ordered SnS1.25Se0.75 in Cm, monoclinic by DFT (PBEsol) → shortest bond length from Sn to its first coordination sphere 2.570 Å, longest Sn bond length in the first coordination shell 2.701 Å
TiBaTe2H2 in Pmm2, orthorhombic, (100)-plane biaxial strain: +1.5% by DFT (PBE) → total energy per atom referenced to zero strain 3.516 meV atom⁻¹, mean in-plane stress σ∥ (positive = tensile) 1.855 GPa
Zn2AsBr in P3m1 by PBE+D3(BJ) → average volume per atom 25.2 Å³/atom
VCs2Cl3Br3 in R3m, rhombohedral, at p = 3 GPa by DFT (PBEsol) → density of states within about 0.2 eV of the Fermi energy 0.673 states/eV per atom, spin polarisation near the Fermi level 100 %, maximum atom-resolved spin moment 0.929 μB
VWMoS6, sheet by r2SCAN meta-GGA → density of states within about 0.2 eV of the Fermi energy 0.406 states/eV per atom
ZnSiP2 in Ama2, orthorhombic by r2SCAN meta-GGA → relative energy vs. I-42d ordering 70.58 meV atom⁻¹
Mo3VTe2S6 in Pm, monoclinic, ε_[100] = +1.6%, uniaxial by rVV10 → calculated E_gap 0.00 eV
Hf4C3N in Cmmm, orthorhombic, ε_[100] = -1.5%, uniaxial by DFT (PBEsol) → calculated E_gap 0.00 eV